First-principles data

Cr3 Mg1 S8 V1 in R3m, #160 by hybrid DFT (HSE06) -> net magnetization 0.69 Bohr magnetons per atom
Co5 Mg1 Y12 in Immm, #71 by DFT (r2SCAN) -> net magnetization 0.00 Bohr magnetons per atom
Hf1 Se6 Zr3 in C2/m, #12 by DFT (r2SCAN) -> net magnetization 0.00 Bohr magnetons per atom
Mg3 Mo1 N4 in I-42m, #121 by DFT (r2SCAN) -> net magnetization 0.00 Bohr magnetons per atom